DFT results

PBEsol gives a neutral W vacancy (site 2 of 3) in WMoSi4 in P2 (36-atom cell, from the pure elements) (remark: doubtful: it includes the strain energy of another functional's geometry) a formation enthalpy of 2.58 eV. PBE+D3(BJ) gives neutral H_i in K in Fm-3m, cubic (supercell size: 27 atoms, reference: pure elements) (remark: doubtful: it includes the strain energy of another functional's geometry) a formation enthalpy of -0.06 eV. r2SCAN+rVV10 predicts that neutral Li_i in Al6N5P in P3m1, trigonal (supercell size: 36 atoms, reference: pure elements) (remark: doubtful: it includes the strain energy of another functional's geometry) has a formation enthalpy of 1.61 eV. PET-OMat-S (machine-learned potential) gives neutral P_As (site 2 of 2) in Ga3P2As in Cm, monoclinic (supercell size: 36 atoms, reference: pure elements) a formation enthalpy of -0.19 eV. PBEsol predicts that neutral Ta_Ti in TiTaAlC in P63mc, hexagonal (supercell size: 32 atoms, reference: pure elements) (remark: doubtful: it includes the strain energy of another functional's geometry) has a formation enthalpy of 0.39 eV. PBE+D3 predicts that neutral Zn_Sn in Zn2SnGeO6 in R3, rhombohedral (supercell size: 40 atoms, reference: pure elements) (remark: doubtful: it includes the strain energy of another functional's geometry) has a formation enthalpy of 2.94 eV. vdW-DF2 predicts that a neutral W-on-Te antisite in WMoSe3Te in P3m1 (24-atom cell, from the pure elements) (remark: doubtful: it includes the strain energy of another functional's geometry) has a formation enthalpy of 2.85 eV. GFN1-xTB (tight binding) predicts that neutral Ir_i in Ir (supercell size: 27 atoms, reference: pure elements) has a formation enthalpy of 4.86 eV. vdW-DF predicts that neutral V_K in KMgAs in P4/nmm, tetragonal (supercell size: 24 atoms, reference: pure elements) (remark: doubtful: it includes the strain energy of another functional's geometry) has a formation enthalpy of 1.90 eV. PBEsol predicts that neutral V_As in Al5P3As2 in I-4m2, tetragonal (supercell size: 50 atoms, reference: pure elements) has a formation enthalpy of 3.62 eV. PBE predicts that neutral V_P in CuAu-ordered InGaP2 in P-4m2, tetragonal (supercell size: 32 atoms, reference: pure elements) has a formation enthalpy of 2.68 eV. PBE gives neutral Nb_Ta in Ta2NbC3 in I4/mmm, tetragonal (supercell size: 30 atoms, reference: pure elements) a formation enthalpy of 0.05 eV. PBEsol predicts that neutral V_Si (next to 4 Si) in CSi3 in P-4m2, tetragonal (32-atom supercell, Si-rich conditions) has a formation enthalpy of -1.00 eV. PBE predicts that neutral v_V in Mg2BiVO6 in Pnma, orthorhombic (supercell size: 40 atoms, reference: pure elements) has a formation enthalpy of 12.08 eV. PET-OMat-S (machine-learned potential) predicts that neutral V_Te in TaNbSe2Te2 in P-6m2, hexagonal (supercell size: 24 atoms, reference: pure elements) (remark: doubtful: it includes the strain energy of another functional's geometry) has a formation enthalpy of 1.78 eV. MACE-MPA-0 (machine-learned potential) gives neutral V_Se in ZrSeTe in P3m1, trigonal (supercell size: 27 atoms, reference: pure elements) (remark: doubtful: it includes the strain energy of another functional's geometry) a formation enthalpy of 2.52 eV.